| Compound | Space group | Case | Theory | Remark | Result |
|---|---|---|---|---|---|
| monoclinic Ga5N2P2As | C2, #5 | C2 order | HSE06 | doubtful: it includes the strain energy of another functional's geometry | energy relative to the Imm2 order -2.120 meV/atom |
| trigonal MgCu2F6 | P-31m, #162 | - | r²SCAN | - | net moment 0.22 μB/atom |
| cubic Li4HF3 | Pm-3m, #221 | +1.5% uniaxial strain along [111] | TPSSh | - | calculated smallest direct gap 8.264 eV |
| tetragonal Sr2NiO3F | P4/nmm, #129 | - | LDA | - | density of states within about 0.4 eV of the Fermi level 0.408 states/eV per atom; spin polarisation near the Fermi level 0.64 %; largest spin moment on one atom 0.586 μB |